According to r²SCAN+rVV10, CuPd(110) in contact with LaAlO<sub>3</sub>(11−20) has a vertical distance across the interface of 1.81 Å.